Calculated properties

When a C atom (in C7H12NOZr; bonded to 3 H and N; one of 2 alike) of the adsorbed product of the step O-Zr(C5H5)(NMe2)2* + H2O → O-Zr(C5H5)(NMe2)(OH)* + HNMe2 (earlier: ZrCp(NMe2)3 binds at O-H and loses NMe2 as HNMe2) on a-InGaZnO4 (6.9 OH/nm²) (coverage 0.86 per nm²) is calculated with HSE06 ΔSCF on r2SCAN+rVV10 geometries (remark: its lab check passed, but had no case like this; one small patch, and a learned potential made the glass; the surface is metastable, as it has a lower form; the product may have lower forms), the C 1s binding energy (referenced to the vacuum level of the adsorbate-free surface, calibrated to one measured line) is 290.36 eV.
When C on O's site near the interface of amorphous Al2O3 on amorphous InGaZnO4 (2.8 Å into the amorphous InGaZnO4 from interface 1) is calculated with HSE06 (remark: one site in one model; one charge is only metastable; the glass itself may hold the carrier; includes a wider rearrangement of the stack; an unsure charge correction; this method missed its lab check), the thermodynamic transition level ε(+6/+4) relative to the valence band maximum of amorphous InGaZnO4 is 2.94 eV.
We ran r2SCAN+rVV10 on the band of the symmetric Mo-C stretch of CH2 bonded to C and three Mo (mixed with the skeletal bend at Mo bonded to C and 10 Mo; one mode per cell) at the reacting site after the step Et* → CH2=CH2* + H* (earlier: Et is adsorbed alone) on Mo(110) (clean) (1.1 nm² cell) (remark: not checked against measurements; the product may have lower forms) and found that its IR band intensity per simulation cell (electric field along the surface normal) is 0.0 km/mol.
We ran r2SCAN with semicore states on an In atom (bonded to 5 O at 2.08 to 2.22 Å) in amorphous In-Ga-Zn oxide (In:Ga:Zn = 3:1:1) (defect-free, quenched sample 5) (remark: such values missed their lab check, which had only other elements; a learned potential made the glass) and found that its nuclear quadrupole interaction constant C_Q(¹¹⁵In) is 415 MHz.
We ran r2SCAN on the substitutionally Zn-doped Σ5 (310)[001] symmetric tilt GB in fcc Cu (one Zn atom per 0.20 nm² of boundary, pulled along its normal at 0 K with the lateral lattice held, 40-site bicrystal 3.6 Å across at its narrowest with boundaries 12 Å apart, strain counted from the clean bicrystal's length) and found that its distance between the Cu-Zn neighbours that the load stretches most (at the highest stress) is 3.99 Å, its maximum cavity radius at peak stress, measured to the closest nucleus is 2.2 Å and its largest in-plane relative displacement of adjacent atoms at the maximum stress is 0.2 Å.
When the first intermediate in the aqueous cleavage of the Si-N bond of Si(NHSiH3)F2-NHSiH3 (a cluster model of silicon nitride) by OH⁻ with N(CH3)4⁺ (3 further explicit waters, etchant at 1 mol/L, its parts already together, associative path; at this point: adduct) is calculated with B3LYP-D4/C-PCM, the Si–N distance to the leaving group is 1.755 Å, the new-bond length d(Si–O) is 1.695 Å and the angle between the newly formed bond and the leaving-group bond is 118 °.
When subsurface P interstitial in Ir(100) (1.7 P atoms/nm², most stable site 2.15 to 4.3 Å deep) is calculated with rev-vdW-DF2 (remark: the real surface reconstructs, unlike this one; a host atom moved far off its site), the vibrational wavenumber of P in the frozen host (lowest of its three modes) is 329 1/cm, the ν_mid(P) (middle of 3 modes, fixed host) is 330 1/cm and the highest of the three P normal-mode frequencies in a rigid host is 497 1/cm.
We ran B3LYP-D4/C-PCM on the first transition state in the aqueous oxidation of the Si-Si bond of Si(OH)3-Si(SiH3)2GeH3 (a cluster model of SiGe) by H2O2 (3 further explicit waters, etchant at 1 mol/L, multistep oxidation; at this point: Si-O forms and H transfer) and found that its Si–Si distance to the leaving group is 2.364 Å, its imaginary frequency magnitude is 457 1/cm, its length of the forming Si–O bond is 2.016 Å and its angle θ between the incipient bond and the bond to the leaving group (LG) is 84 °.